Simulation summary

bilayer MoSSe along the AbA BcB → AbA CaC sliding path (bottom layer S-Mo-Se, top layer Se-Mo-S, read upward), at +4% biaxial strain, sites lettered from the bottom, anions in capitals by rev-vdW-DF2 (remark: the same calculation in r2SCAN+rVV10 missed its lab check; sensitive to the choice of valence shells) => shear DW width (FK model) 3.32 nm